Calculated properties

Na<sub>2</sub>BO<sub>2</sub>(OH) in Pnma, at 300 K by DFT (r2SCAN) -> 100 × τ<sub>4ph</sub>⁻¹/τ<sub>total</sub>⁻¹ for heat-carrying modes 13, percentage contribution of tunneling to thermal conductivity 28